r2SCAN+rVV10 predicts that the etch step F2(g) → 2 F (each on 1 Ge) (F2 breaking its F-F bond) on (100)-oriented germanium with a bare surface of tilted dimers in p(2×2) periodicity (1.28 nm² cell) (remark: not checked against measurements) has an energy of the product state with respect to the non-interacting reactants of -7.59 eV.
HSE06-D3(BJ)//r2SCAN+rVV10 gives the etch step (*Si)2(*SiF)CF + F2(g) → (*Si)2CF2 + *SiF2 (F2 breaking the C-Si dimer bond; C in place of the reacting Si atom) on dimerized Si(100)-(2×1) with one terminal Si-F bond per dimer atom (1.18 nm² cell) (remark: not checked against measurements) an energy of the product state with respect to the non-interacting reactants of -6.96 eV.
optB88-vdW//rev-vdW-DF2 predicts that the elementary step Al(C2H5)F2* + * → Al(C2H5)F* + F* on Al3Ta(110) with Al termination (remark: this method puts whole depositions too far uphill) has a reaction energy for separately adsorbed reactants and products of 0.75 eV.
r2SCAN+rVV10//rev-vdW-DF2 predicts that the fragmentation of surface-bound [Al(N(CH3)2)2(acac)] into Al(N(CH3)2)2 and acac adsorbates on the aluminum/cobalt-terminated (110) facet of CoAl (acac: acetylacetonate) (remark: this method puts whole depositions too far uphill; the slab's lower magnetic state isn't used) has a reaction energy for separately adsorbed reactants and products of 0.51 eV.